DFT results

diamond (C), Ge-vacancy complex (V<sub>C</sub>–Ge<sub>C</sub>), charge 0, spin 1, about D3d symmetry, nucleus: C with 4 C at 1.54 to 1.56 Å, 2.46 Å from the atom with the most spin, mean of 6 alike by PBEsol on HSE06 geometries → isotropic ¹³C hyperfine coupling a 4.31 MHz, axial ¹³C hyperfine coupling b (A∥ = a + 2b) 1.11 MHz, net spin on the atom (in its Voronoi cell) 0.015 electrons
3C-SiC (space group F-43m), C-C pair (C<sub>Si</sub>–C<sub>Si</sub>), 3C polytype, charge +1, spin 1/2, about Cs symmetry, nucleus: C with 4 Si at 1.88 to 1.89 Å, 2.93 Å from the atom with the most spin, mean of 2 alike by HSE06 hybrid DFT → isotropic ¹³C hyperfine coupling a 14.5 MHz, axial ¹³C hyperfine coupling b (A∥ = a + 2b) 3.95 MHz, net spin on the atom (in its Voronoi cell) 0.036 electrons, net s spin on the atom (in its PAW sphere) 0.003 electrons, net p spin on the atom (in its PAW sphere) 0.020 electrons